First-principles data

formula & space group & system & functional & result \\
\hline
Ga$_{2}$ZnGeN$_{4}$ & #25 & - & DFT (PBEsol) & lowest optical phonon at the zone centre (negative if imaginary) 129.4 cm⁻¹; mean lattice thermal conductivity at 300 K 62.71 W/(m K); mean lattice thermal conductivity at 300 K with a single isotope of each element 68.35 W/(m K) \\
CoSn2 & I4/mcm & - & r2SCAN meta-GGA & lowest optical phonon at the zone centre (negative if imaginary) 98.63 cm⁻¹ \\
Zn$_{2}$PdMo & #123 & - & DFT (PBEsol) & volume 14.0 Å³/atom \\
NiPdGe & #129 & +1% uniaxial deformation along [001] & DFT (PBEsol) & phonon-limited resistivity at 300 K 12.3 μΩ cm \\